DFT results

[MS-B86bl] SrBiO3, (11-20) film, about 12 Å thick (on the ordered crystal's own axes): ionization potential (IP) = 4.81 eV
[r2SCAN meta-GGA] ordered Cd0.125Zn0.875S0.875Se0.125 (space group P3m1, trigonal), neutral missing S atom (site 4 of 7), 48-atom cell: calculated largest spacing between adjacent energy levels near the Fermi level = 1.282 eV, calculated HOMO-LUMO gap = 1.282 eV
[r2SCAN meta-GGA] LaTi2Ga4, (100) surface slab, about 14 Å thick (on the ordered crystal's own axes), with Zn for the outermost Ga: DOS near E_F (about ±0.2 eV) = 1.079 states/eV per atom
[HSE12s] GaAlS3, atomically thin sheet: E_vac − E_CBM = 3.53 eV